First-principles data

Q: What does DFT-PBE give for FeCuZnAl in P4mm (at 8 GPa)?
A: The lattice constant a is 2.671 Å, the lattice constant c is 6.862 Å, the density is 7.181 g/cm³ and the mean distance to the nearest neighbour is 2.541 Å.

Task: estimate the DFT-r2SCAN result for CsNaHI in P4mm (remark: without LO-TO splitting).
Answer: top optical phonon 774 cm⁻¹

Q: What does DFT-r2SCAN give for YLuSi2O7 in C2/m (-1.5% (100) biaxial strain, out-of-plane dimension fixed)?
A: The hole mass (harmonic mean over directions) is 2.807 m_e, the energy relative to the unstrained cell is 7.360 meV/atom and the mean in-plane stress, positive in tension is -5.667 GPa.

Task: estimate the MACE-MPA-0 (machine-learned potential) result for IrPtCu9Al in Imm2 ((001) in-plane biaxial strain of -3%).
Answer: energy relative to the unstrained cell 9.229 meV/atom and mean in-plane stress, positive in tension -4.396 GPa

Q: What does DFT-PBE give for Sb3Al3P5As in Pmm2 (in the Ga3Al3P5As lattice)?
A: The density of states within about 0.4 eV of the Fermi level is 0.316 states/eV per atom.

Q: What does DFT-HSE06 give for Rb2AgInF6 in Fm-3m?
A: The theoretical band gap is 3.64 eV.

Q: What does DFT-PBEsol give for Fe3Co2Ni7 in Amm2?
A: The longest distance from Fe to its first shell of neighbours is 2.485 Å.

Q: What does PET-MAD-S 1.6+D3(BJ) (machine-learned potential) give for calcium nitride fluoride in P-3m1?
A: The elastic constant C44 is 15.97 GPa, the Poisson's ratio (Hill average) is 0.301, the longitudinal speed of sound in a polycrystal is 6.221 km/s, the transverse speed of sound in a polycrystal is 3.317 km/s and the elastic Debye temperature is 444.3 K.